DFT results

When β-KrF$_2$ (P4$_2$/mnm, no. 136) (external pressure of 1 GPa) is calculated with DD-PBE0, the computed band gap E$_g$ is 6.93 eV.
We ran DD-r2SCANH on Zr$_3$GeO$_8$ (C2/m, no. 12) and found that its computed band gap E$_g$ is 4.69 eV.
We ran DFT-r2SCAN on LaPtGe$_2$Al (I4mm, no. 107) (same cell size and shape as LaPtGe$_2$Si) and found that its computed band gap E$_g$ is 0.00 eV.
We ran HSE12 on Al$_2$Ru$_3$Si (P4/mmm, no. 123) (same cell size and shape as Co$_3$Al$_2$Si) and found that its computed band gap E$_g$ is 0.00 eV.
We ran HISS on Ga$_7$P$_2$As$_3$Sb$_2$ (R3m, no. 160) and found that its computed band gap E$_g$ is 0.72 eV.
When Li$_2$CsF$_3$ (I4/mmm, no. 139) is calculated with DD-RSH-CAM+SOC, the computed band gap E$_g$ is 12.72 eV.
When Nb2VWAl2 (C2/m) is calculated with HSE12s+SOC, the computed band gap E$_g$ is 0.00 eV.
We ran DD-PBE0 on SrPdO3 (P6322) and found that its computed band gap E$_g$ is 3.74 eV.
We ran HSEsol+SOC on Cs$_3$H$_2$F (Immm, no. 71) (external pressure of 1.5 GPa) and found that its computed band gap E$_g$ is 3.55 eV.
We ran DFT-r2SCAN on HgCd$_3$STe$_3$ (P3m1, no. 156) (-1% [11$\bar{2}$0] uniaxial strain) and found that its computed band gap E$_g$ is 0.21 eV.
When SrBa$_2$SO$_6$ (Fm$\bar{3}$m, no. 225) (external pressure of 3 GPa) is calculated with DFT-r2SCAN, the computed band gap E$_g$ is 4.50 eV.
We ran HSE12 on Cu$_2$AuBa$_2$ (R$\bar{3}$m, no. 166) (same cell size and shape as Ba$_2$RhCu$_2$) and found that its computed band gap E$_g$ is 0.00 eV.